First-principles data

| Formula | Symmetry | System | Functional | Result |
|---|---|---|---|---|
| GeS4 | P1 | no spin | r²SCAN+rVV10 | calculated density 2.68 g/cm³; cohesive energy per atom 3.49 eV/atom |
| NaLiCuOF2 | P-1 | - | r2SCAN | calculated density 3.98 g/cm³; signed distance to the hull of all other phases (positive above) 58 meV atom⁻¹; cohesive energy per atom 4.10 eV/atom |